We ran r2SCAN+rVV10 on Sr2BaPBi (P4/mmm, No. 123) and found that its average volume per atom is 40.2 Å³ per atom.
We ran HISS on Hg2Cu9Ge (P4/mmm, No. 123) and found that its average volume per atom is 13.7 Å³ per atom.